Computed values

| crystal | system | method | remark | log10(k_f/s⁻¹) at 200 °C | log10(k_f/s⁻¹) at 300 °C | log10(k_f/s⁻¹) at 400 °C | log10 of the probability of reaction per impinging gas molecule at 300 °C, provided the layer does not block it |
|---|---|---|---|---|---|---|---|
| SiH(CH3)3* dissociation into SiH(CH3)2* and CH3* on F-precovered Ru(0001) (11.8 F/nm²) | 1.02 nm² cell | harmonic transition-state theory on rev-vdW-DF2 | this method missed its lab check on clean surfaces' barriers; only an estimate, as no saddle converged; may be too fast, as any rise to the separated fragments isn't counted | -8.6 | -5.1 | -2.7 | -14.9 |